Computed values

[DFT (PBEsol)] Pb2FeBiO6 (Fm-3m) (remark: not the ground state): maximum site-projected spin moment = 2.342 μ_B
[rev-vdW-DF2] NaPO₃ (sodium metaphosphate) (R3m, #160) (remark: doubtful: the cell is unstable against strain in DFT): elastic modulus C11 = 41.07 GPa, elastic modulus C12 = 20.23 GPa, elastic modulus C13 = 0.73 GPa, elastic modulus C33 = 33.23 GPa, elastic modulus C44 = -7.92 GPa